Simulation summary

## surface step Ru(C₂H₅)* + H* → Ru* + C₂H₆* on the Ru(10-11) surface
harmonic transition-state theory on rev-vdW-DF2 results
remark: this method missed its lab check on barriers; the saddle is only one stage's, and another may be higher; DFT didn't follow the whole path
log10 of the forward rate constant in s⁻¹ (200 °C, per site at unit coverages): 2.4
log10 of the forward rate constant in s⁻¹ (300 °C, per site at unit coverages): 4.3
log10 of the forward rate constant in s⁻¹ (400 °C, per site at unit coverages): 5.6
log10 of the backward rate constant in s⁻¹ (300 °C, per site at unit coverages): 9.6

## Mo(CO)₆(a) → Mo(CO)₅(a) + CO(a) on oxygen-precovered molybdenum (110) at 11.4 O nm⁻², in-plane cell area 1.75 nm²
harmonic transition-state theory on r2SCAN+rVV10//rev-vdW-DF2 results
remark: the same calculation in rev-vdW-DF2 missed its lab check on clean surfaces' barriers; the layer rearranges into a higher form than its reference, and a lower one may exist; the layer has a lower arrangement that the search missed; may be too fast, as any rise to the separated fragments isn't counted
log10 of the forward rate constant in s⁻¹ (200 °C): 6.1
log10 of the forward rate constant in s⁻¹ (300 °C): 7.2
log10 of the forward rate constant in s⁻¹ (400 °C): 8.0